Calculated properties

LiAl (space group Fd3̄m, cubic), v_Li-Cᵢ, in a hole beside the vacant site
functional: r²SCAN
remark: not checked against measurements; may depend on the cell's size
formation energy relative to that of another arrangement of the same pair: -0.23 eV